{"formula": "RbRuF6", "case": "(11-20) film, about 8 Å thick, with Cl for the outermost F", "xc": "HISS", "net moment [μB/atom]": 0.38}
{"formula": "Ti2NbPt3", "sg": "Imma, no. 74", "xc": "r2SCAN", "net moment [μB/atom]": 0.17}
{"formula": "FePt2Ni", "sg": "I-4m2", "case": "(100) surface, 3.7 Å film", "xc": "r2SCAN", "net moment [μB/atom]": 1.27}
{"formula": "CoNi4Cu5", "sg": "C2/m, no. 12", "case": "(110) facet, 10.1 Å thin film", "xc": "r2SCAN", "net moment [μB/atom]": 0.41}
{"formula": "LaCu2F6", "sg": "C2/m, no. 12", "case": "(010) facet, 6.1 Å thin film", "xc": "PBEsol", "net moment [μB/atom]": 0.11}
{"formula": "ScNiC2", "case": "film with its surfaces parallel to the (100) planes, approx. thickness 8 Å, Cu instead of the outermost Ni", "xc": "PBEsol", "net moment [μB/atom]": 0.03}
{"formula": "Pt2Ni", "sg": "I4/mmm, no. 139", "case": "(001) facet, 16.5 Å thin film", "xc": "PBEsol", "net moment [μB/atom]": 0.50}
{"formula": "TiMoVO6", "sg": "P42nm, no. 102", "case": "(100) facet, 7.0 Å thin film", "xc": "r2SCAN", "net moment [μB/atom]": 0.26}
{"formula": "Fe3SnGe", "sg": "R-3m, no. 166", "case": "(10-11) facet, 4.2 Å thin film", "xc": "PBEsol", "net moment [μB/atom]": 1.21}
{"formula": "Mn5ZnGa2", "sg": "I4/mmm, no. 139", "case": "(100) facet, 5.6 Å thin film", "xc": "HSE06", "net moment [μB/atom]": 2.33}
{"formula": "Hf2Mn3Ge", "sg": "P63/mmc, no. 194", "xc": "HISS", "net moment [μB/atom]": 1.37}
{"formula": "Cr2GaN", "sg": "R3m, no. 160", "xc": "HSE06", "net moment [μB/atom]": 1.19}
{"formula": "Rb2LiCrI6", "sg": "P-3m1, no. 164", "case": "(10-10) facet, 6.8 Å thin film", "xc": "r2SCAN+SOC", "net moment [μB/atom]": 0.30}
{"formula": "CaVAs2O8", "sg": "C2/m, no. 12", "case": "(100) facet, 12.0 Å thin film", "xc": "r2SCAN", "net moment [μB/atom]": 0.03}
{"formula": "VMoF6", "sg": "R-3, no. 148", "case": "(10-10) facet, 7.4 Å thin film", "xc": "PBEsol", "net moment [μB/atom]": 0.62}
{"formula": "Fe2Co2Ni", "sg": "R3m, no. 160", "xc": "r2SCAN", "net moment [μB/atom]": 1.98}
{"formula": "karelianite (V2O3)", "case": "(10-11) facet, 7.9 Å thin film", "xc": "r2SCAN", "remark": "doubtful", "net moment [μB/atom]": 0.33}
{"formula": "NbFeNi2", "sg": "I4/mmm, no. 139", "case": "(100) facet, 3.6 Å thin film", "xc": "HSEsol", "net moment [μB/atom]": 0.70}
{"formula": "Rb4NiO4", "sg": "C2/m, no. 12", "case": "(010) facet, 12.7 Å thin film", "xc": "PBEsol", "net moment [μB/atom]": 0.22}
{"formula": "CaFeSn3", "sg": "I4mm", "case": "(100) surface, 4.7 Å film", "xc": "HSE06", "net moment [μB/atom]": 0.47}
{"formula": "Heusler NbCo2Al", "sg": "Fm-3m", "case": "(110) surface, 6.3 Å film", "xc": "HSE06", "net moment [μB/atom]": 0.49}
{"formula": "RuCoNi", "sg": "Pmm2", "xc": "vdW-DF-cx", "net moment [μB/atom]": 0.58}
{"formula": "Ti5Co4Cu", "sg": "P4/mmm, no. 123", "xc": "r2SCAN+rVV10", "net moment [μB/atom]": 0.27}
{"formula": "V2MoO6", "sg": "P42/mnm, no. 136", "case": "(100) facet, 9.3 Å thin film", "xc": "r2SCAN", "net moment [μB/atom]": 0.33}
{"formula": "Mn4NiAuN2", "sg": "P-6m2", "xc": "PBEsol", "net moment [μB/atom]": 1.26}
{"formula": "MgMnZn6", "sg": "Amm2, no. 38", "xc": "AM05", "net moment [μB/atom]": 0.33}
{"formula": "Fe3Pt4Ni2", "sg": "C2/m, no. 12", "case": "(100) facet, 11.8 Å thin film", "xc": "r2SCAN+rVV10", "net moment [μB/atom]": 1.45}
{"formula": "Ti5NbCo4", "sg": "P4/mmm, no. 123", "xc": "r2SCAN", "net moment [μB/atom]": 0.36}
{"formula": "UNiSb2", "sg": "P4/nmm, no. 129", "xc": "r2SCAN", "net moment [μB/atom]": 0.50}
{"formula": "NiPd2Tl", "sg": "P4/mmm, no. 123", "xc": "PBEsol", "net moment [μB/atom]": 0.14}
{"formula": "Sc2Co3Ga", "sg": "P63/mmc, no. 194", "xc": "r2SCAN+rVV10", "net moment [μB/atom]": 0.64}
{"formula": "Y2FeCo3", "sg": "P63/mmc, no. 194", "case": "(10-10) facet, 4.4 Å thin film", "xc": "optPBE-vdW", "net moment [μB/atom]": 0.97}